First-principles data

* HgMg3Se4 in P-43m: DD-r2SCANH theoretical band gap 2.86 eV
* TiSn2Se6 in C2/m, -1% biaxial strain in the (001) plane: optB88-vdW electronic density of states near the Fermi level (within about 0.2 eV) 0.350 states/eV per atom, strain energy per atom 1.279 meV per atom, average in-plane stress (tensile positive) -0.737 GPa
* CoPSe (cobalt phosphoselenide) in P213, cubic: LDA (remark: doubtful: it includes the strain energy of another functional's geometry) ΔHf -0.51 eV per atom
* BeKP in P-6m2, hexagonal: HSEsol theoretical band gap 1.78 eV
* Mg2CaH6 in P4/mmm, tetragonal, (110) in-plane biaxial strain of +0.8%: LDA static relative permittivity 12.7
* Fe5W3 in P4/mmm, tetragonal, external pressure of 3 GPa: PBEsol+SOC electronic density of states near the Fermi level (within about 0.2 eV) 0.799 states/eV per atom, largest on-site spin moment 2.050 μB, maximum absolute local orbital moment 0.098 μB
* VZrSb in I4/mmm, tetragonal: HSE06 softest optical mode frequency at q = 0 (negative if unstable) 94.25 cm-1
* YSbO3 in R3m, rhombohedral: LDA (remark: doubtful: it includes the strain energy of another functional's geometry) ΔHf -2.73 eV per atom
* BaCdSe2 in P63/mmc: MACE-MPA-0 (machine-learned potential) bulk elastic modulus 44 GPa
* TiZrW2N4 in Amm2, on the lattice of TiNbW2N4: HSE06 theoretical band gap 0.00 eV
* TlNaS in P3m1, trigonal: PET-OMat-S (machine-learned potential) mean atomic volume 29.0 Å^3/atom
* WSnK2O6 in Fm-3m, cubic: PBEsol softest optical mode frequency at q = 0 (negative if unstable) 127.8 cm-1, direction-averaged optical dielectric constant 4.798, mean phonon thermal conductivity κph at a temperature of 300 K 12.46 W/(m·K), isotopically pure lattice thermal conductivity κ_pure at room temperature, averaged over x, y and z 12.65 W/(m·K), directionally averaged long-wavelength refractive index 2.190, linear birefringence (e-ray index minus o-ray index) 0.000
* HgMg2Ge in Fm-3m, cubic: PET-OMAD-S (machine-learned potential) Voigt–Reuss–Hill shear modulus 9.34 GPa, Hill-averaged Young's modulus 26.44 GPa, second-order elastic constant C11 62.25 GPa, second-order elastic constant C12 46.65 GPa, second-order elastic constant C44 10.54 GPa, Voigt-Reuss-Hill Poisson ratio ν_VRH 0.415
* Nb3TiC2 in P3m1, trigonal: mBEEF mean atomic volume 13.6 Å^3/atom
* PbCdAs2 in P-4m2, tetragonal: PBEsol (remark: without LO-TO splitting) top zone-centre optical mode 198 cm-1
* Pb3SnSTe3 in R3m: PBEsol theoretical band gap 0.24 eV